First-principles data

DFT-PBE gives LaLu₂O₄Cl (Cmcm) a magnetic moment of 0.0 μB/atom.

r²SCAN+rVV10 gives CsAgF₅ (P4/nmm) a magnetic moment of 0.0 μB/atom.

DFT-r2SCAN predicts that LiGd₄O₂N₃ (P3m1) has a magnetic moment of 2.8 μB/atom.

DFT-r2SCAN gives Mn₂Sn₃ (C2/m) a magnetic moment of 0.0 μB/atom.

r²SCAN+rVV10 predicts that MnNb₃S₆ (P6₃22) has a magnetic moment of 0.4 μB/atom.

DFT-r2SCAN predicts that CsCl-type LaAg (Pm-3m) has a magnetic moment of 0.0 μB/atom.

DFT-r2SCAN gives KRhSn (P2₁3) a magnetic moment of 0.0 μB/atom.

DFT-r2SCAN predicts that Ti₃Sn (Fm-3m) has a magnetic moment of 0.5 μB/atom.

DFT-PBE predicts that spinel CuCr₂Te₄ has a magnetic moment of 0.8 μB/atom. Experimentally, it has a saturation moment per atom of 0.704 μB (normal spinel).

r²SCAN+U+rVV10 predicts that vanadium tribromide (P-1) (remark: the magnetic order is undecided) has a magnetic moment of 0.5 μB/atom.

DFT-r2SCAN gives ordered In₀.₇₅Ga₀.₂₅S (R3m) a magnetic moment of 0.0 μB/atom.

DFT-r2SCAN predicts that Sr₅Pt₂Pb (I4/mcm) has a magnetic moment of 0.0 μB/atom.

r²SCAN+rVV10 predicts that Co₂MnSe₄ (Fd-3m) has a magnetic moment of 0.0 μB/atom.

DFT-PBE gives ordered Mg₀.₅Zn₀.₅S (Pna2₁) a magnetic moment of 0.0 μB/atom.

r²SCAN+rVV10 predicts that YMn4Ga2Ge2 (I4/mmm) has a magnetic moment of 0.0 μB/atom.

DFT-r2SCAN gives 2H-LiTaS₂ a magnetic moment of 0.0 μB/atom.

DFT-r2SCAN gives NaCeMo2O8 (I-4) a magnetic moment of 0.1 μB/atom.

DFT-PBE gives LuRu₄B₄ (P4₂/nmc) a magnetic moment of 0.0 μB/atom.

r²SCAN+rVV10 gives cubic cobaltous oxide (Fm-3m) a magnetic moment of 0.0 μB/atom.

r²SCAN+rVV10 predicts that K₃Ag₃As₂ (R-3m) has a magnetic moment of 0.0 μB/atom.

r²SCAN+U gives Sr₂FeSiO₆ (Fm-3m) a magnetic moment of 0.6 μB/atom.

DFT-r2SCAN predicts that Fe₄AsSe₇ (R3) has a magnetic moment of 0.1 μB/atom.

DFT-PBE gives CsAsO₃ (Pbcm) a magnetic moment of 0.0 μB/atom.

DFT-r2SCAN predicts that dicopper sulfate (Fddd) has a magnetic moment of 0.0 μB/atom.